formula & space group & case & theory & remark & substitution energy [eV] \\
\hline
Ba2ScTaO6 (barium scandium tantalum oxide) & Amm2 & point defect P_O (next to 2 Ta), 1 of 18 replaced & DFT-PBE & - & 6.35 \\
MgCu2-type ZrV2 & - & point defect Sc_Zr, 1 of 8 replaced & DFT-PBEsol & - & 0.72 \\
half-Heusler ScPtSb & F-43m & Fe substituting for Pt, 1 in 8 & DFT (r2SCAN) & - & 3.03 \\
BiSbSeTe2 & - & point defect Sn_Sb in a sheet, 1 of 4 replaced & DFT-PBEsol & doubtful & 0.08 \\
AlB2-type titanium diboride & P6/mmm & vanadium-on-Ti substitution, 1 of 8 replaced & DFT (r2SCAN) & - & 1.08 \\
cubic KTO & - & point defect N_O, 1 of 24 replaced & DFT-PBEsol & - & 5.30 \\
CdZnO2 (cadmium zinc oxide) & P-4m2 & point defect Mg_Zn, 1 of 8 replaced & DFT (r2SCAN) & - & -2.47 \\
Si2N2O & Cmc21 & Al substituting for Si, 1 in 12 & DFT (r2SCAN) & doubtful: it includes the strain energy of another functional's geometry & 1.80 \\